First-principles data

We ran r2SCAN on CdSe (space group P6<sub>3</sub>mc, hexagonal) (wurtzite, uniaxial tension along [2-1-10], all other stress components relaxed) and found that its d(Cd–Se) of the most stretched bond at tensile strain ε = 22.5% is 2.820 angstrom and its d(Cd–Se) of the most stretched bond at tensile strain ε = 23.1% is 2.822 angstrom.